Calculations on [RhCl(CO)2]2 + O2 + CH3OH thermal ALD of Rh on an Rh(111) substrate, reactants dosed in the order listed (doses: 10 Pa for 2 s then 100 Pa for 10 s then 100 Pa for 10 s, with 5 s purges) with a mean-field microkinetic model on RPBE//rev-vdW-DF2 (worse than guessing on published processes) (remark: this model missed its lab check; the model has no sink for the precursor's carbon, so any that stays limits growth; unlimited, CVD-like growth from an endless supply of gas; the outcome rests on a by-product's vapour pressure, which is very unsure) yield a net GPC (Rh, 400 °C) of 2500 atoms/nm².
With a mean-field microkinetic model on optB88-vdW//rev-vdW-DF2 (worse than guessing on published processes), we obtain for the Rh(acac)3/SiH2I2 thermal ALD process for RhSi on Si-terminated RhSi(011) (MnP structure, b < a < c) (doses: 10 Pa for 2 s then 100 Pa for 10 s, with 5 s purges, acac: acetylacetonate) (remark: this model missed its lab check; growth from the precursor alone may be false; the model has no sink for the precursor's carbon, so any that stays limits growth; some by-products' volatility is assumed; self-limited growth, with solid SiO2 favoured) a net GPC (Rh, 400 °C) of 1.3 atoms/nm² and a net GPC (Si, 400 °C) of 1.7 atoms/nm².